First-principles data

Formula & System & Theory & Remark & Ionization energy shift with respect to the bare film (referenced to the bulk band edge, average of both faces) [eV] \\
\hline
slab model of the orthorhombic Pca21 ZrO2 (101) surface (free-standing, 8 cation layers) & [001] polar axis, 1×2 in-plane cell, 3 OH⁻ per 74 Å² cell bound to the positive side, each balanced by one H⁺ bound to the negative side & one-shot HSE06 on r2SCAN+rVV10 orbitals and geometries & not checked against measurements; sensitive to the arrangement of H & -0.79 \\
slab model of the orthorhombic Pca21 Hf0.5Zr0.5O2 (111) surface (free-standing, 5 cation layers) & polar axis c, Hf and Zr in alternate planes, at +3% biaxial strain, with 1 × (OH⁻ added on the positive face and H⁺ added on the negative face) per 48 Å² cell & one-shot HSE06 on r2SCAN+rVV10 orbitals and geometries & not checked against measurements; sensitive to the arrangement of H & -0.44 \\
slab model of the monoclinic HfO2 (-101) surface (P21/c, free-standing, 8 cation layers) & after adsorption of 2 H2O per 35 Å² on each of the two surfaces & one-shot HSE06 on r2SCAN+rVV10 orbitals and geometries & not checked against measurements; sensitive to the arrangement of H & -0.49 \\